Computed values

According to binary-encounter-Bethe (BEB) theory on Hartree-Fock orbitals with an ωB97M-V threshold, gaseous Ru(CO)(PH3) (name: carbonyl(phosphine)ruthenium) (remark: not checked against measurements; Hartree-Fock's electronic state may differ from DFT's; a ground state's spin is unsure) has a peak total electron-impact ionisation cross-section of 13.9 Å² and an electron energy at which the ionization cross section peaks of 72 eV. At the binary-encounter-Bethe (BEB) theory on Hartree-Fock orbitals with an ωB97M-V threshold level, gaseous Ir(N2) (name: (dinitrogen)iridium) (remark: not checked against measurements; Hartree-Fock's electronic state may differ from DFT's) shows a peak total electron-impact ionisation cross-section of 9.03 Å² and an electron energy at which the ionization cross section peaks of 75 eV. According to binary-encounter-Bethe (BEB) theory on Hartree-Fock orbitals with an ωB97M-V threshold, gaseous SnCl (name: tin monochloride) has a peak total electron-impact ionisation cross-section of 8.03 Å². At the binary-encounter-Bethe (BEB) theory on Hartree-Fock orbitals with an ωB97M-V threshold level, gaseous Sn(O2CH)2 (name: bis(formato)tin) (remark: not checked against measurements) shows a peak total electron-impact ionisation cross-section of 11.8 Å² and an electron energy at which the ionization cross section peaks of 89 eV. At the binary-encounter-Bethe (BEB) theory on Hartree-Fock orbitals with an ωB97M-V threshold level, gaseous CHFBr (name: bromofluoromethyl radical) (remark: not checked against measurements) shows a peak total electron-impact ionisation cross-section of 6.71 Å² and an electron energy at which the ionization cross section peaks of 78 eV. At the binary-encounter-Bethe (BEB) theory on Hartree-Fock orbitals with an ωB97M-V threshold level, gaseous GaMe(O2CH) (name: (formato)(methyl)gallium) (remark: not checked against measurements) shows a peak total electron-impact ionisation cross-section of 10.1 Å² and an electron energy at which the ionization cross section peaks of 86 eV. According to binary-encounter-Bethe (BEB) theory on Hartree-Fock orbitals with an ωB97M-V threshold, gaseous nPrCOOH (name: butyric acid) has a peak total electron-impact ionisation cross-section of 12.2 Å². According to binary-encounter-Bethe (BEB) theory on Hartree-Fock orbitals with an ωB97M-V threshold, gaseous LaMeCl2 (name: dichloro(methyl)lanthanum) (remark: not checked against measurements; Hartree-Fock's electronic state may differ from DFT's) has a peak total electron-impact ionisation cross-section of 14.9 Å² and an electron energy at which the ionization cross section peaks of 68 eV. At the binary-encounter-Bethe (BEB) theory on Hartree-Fock orbitals with an ωB97M-V threshold level, gaseous NbF4(NHMe) (name: tetrafluoro(methylamido)niobium) (remark: not checked against measurements; Hartree-Fock's electronic state may differ from DFT's) shows a peak total electron-impact ionisation cross-section of 11.4 Å² and an electron energy at which the ionization cross section peaks of 106 eV. At the binary-encounter-Bethe (BEB) theory on Hartree-Fock orbitals with an ωB97M-V threshold level, gaseous tBuOH (name: tert-butanol) shows a peak total electron-impact ionisation cross-section of 12.2 Å². At the binary-encounter-Bethe (BEB) theory on Hartree-Fock orbitals with an ωB97M-V threshold level, gaseous ScCp3 (name: tris(cyclopentadienyl)scandium) (remark: not checked against measurements; Hartree-Fock's electronic state may differ from DFT's) shows a peak total electron-impact ionisation cross-section of 36.1 Å² and an electron energy at which the ionization cross section peaks of 72 eV. At the binary-encounter-Bethe (BEB) theory on Hartree-Fock orbitals with an ωB97M-V threshold level, gaseous PH (name: phosphorus monohydride) (remark: not checked against measurements) shows a peak total electron-impact ionisation cross-section of 4.38 Å² and an electron energy at which the ionization cross section peaks of 55 eV. According to binary-encounter-Bethe (BEB) theory on Hartree-Fock orbitals with an ωB97M-V threshold, gaseous WCl5(NH2) (name: amidopentachlorotungsten) (remark: not checked against measurements; Hartree-Fock's electronic state may differ from DFT's) has a peak total electron-impact ionisation cross-section of 21.1 Å² and an electron energy at which the ionization cross section peaks of 74 eV. At the binary-encounter-Bethe (BEB) theory on Hartree-Fock orbitals with an ωB97M-V threshold level, gaseous TiOCl (name: chlorooxotitanium) (remark: not checked against measurements; its ionization threshold is unsure; Hartree-Fock's electronic state may differ from DFT's) shows a peak total electron-impact ionisation cross-section of 8.25 Å² and an electron energy at which the ionization cross section peaks of 78 eV. According to binary-encounter-Bethe (BEB) theory on Hartree-Fock orbitals with an ωB97M-V threshold, gaseous HNMe2 (name: dimethylamine) has a peak total electron-impact ionisation cross-section of 8.25 Å². According to binary-encounter-Bethe (BEB) theory on Hartree-Fock orbitals with an ωB97M-V threshold, gaseous LaH(OMe)2 (name: hydridodimethoxolanthanum) (remark: not checked against measurements; Hartree-Fock's electronic state may differ from DFT's) has a peak total electron-impact ionisation cross-section of 14.7 Å² and an electron energy at which the ionization cross section peaks of 76 eV. According to binary-encounter-Bethe (BEB) theory on Hartree-Fock orbitals with an ωB97M-V threshold, gaseous GeF4(PMe3) (name: tetrafluoro(trimethylphosphine)germanium) (remark: not checked against measurements) has a peak total electron-impact ionisation cross-section of 16.5 Å² and an electron energy at which the ionization cross section peaks of 94 eV. According to binary-encounter-Bethe (BEB) theory on Hartree-Fock orbitals with an ωB97M-V threshold, gaseous Ge(NHMe)(NEtMe) (name: (ethylmethylamido)(methylamido)germanium) (remark: not checked against measurements) has a peak total electron-impact ionisation cross-section of 19.7 Å² and an electron energy at which the ionization cross section peaks of 71 eV. At the binary-encounter-Bethe (BEB) theory on Hartree-Fock orbitals with an ωB97M-V threshold level, gaseous SiMe(NC4H8) (name: methyl(pyrrolidino)silicon) (remark: not checked against measurements) shows a peak total electron-impact ionisation cross-section of 18.3 Å² and an electron energy at which the ionization cross section peaks of 71 eV. According to binary-encounter-Bethe (BEB) theory on Hartree-Fock orbitals with an ωB97M-V threshold, gaseous MoF3Cl (name: chlorotrifluoromolybdenum) (remark: not checked against measurements; Hartree-Fock's electronic state may differ from DFT's) has a peak total electron-impact ionisation cross-section of 9.33 Å² and an electron energy at which the ionization cross section peaks of 100 eV. According to binary-encounter-Bethe (BEB) theory on Hartree-Fock orbitals with an ωB97M-V threshold, gaseous WClBr4 (name: tetrabromochlorotungsten) (remark: not checked against measurements; its ionization threshold is unsure; Hartree-Fock's electronic state may differ from DFT's) has a peak total electron-impact ionisation cross-section of 22.3 Å² and an electron energy at which the ionization cross section peaks of 66 eV. According to binary-encounter-Bethe (BEB) theory on Hartree-Fock orbitals with an ωB97M-V threshold, gaseous HfF2(NH2) (name: amidodifluorohafnium) (remark: not checked against measurements; Hartree-Fock's electronic state may differ from DFT's) has a peak total electron-impact ionisation cross-section of 8.24 Å² and an electron energy at which the ionization cross section peaks of 92 eV. According to binary-encounter-Bethe (BEB) theory on Hartree-Fock orbitals with an ωB97M-V threshold, gaseous HfCpF2 (name: (cyclopentadienyl)difluorohafnium) (remark: not checked against measurements; Hartree-Fock's electronic state may differ from DFT's) has a peak total electron-impact ionisation cross-section of 15.7 Å² and an electron energy at which the ionization cross section peaks of 83 eV. At the binary-encounter-Bethe (BEB) theory on Hartree-Fock orbitals with an ωB97M-V threshold level, gaseous Ru(allyl) (name: (allyl)ruthenium) (remark: not checked against measurements; Hartree-Fock's electronic state may differ from DFT's) shows a peak total electron-impact ionisation cross-section of 14.9 Å² and an electron energy at which the ionization cross section peaks of 70 eV.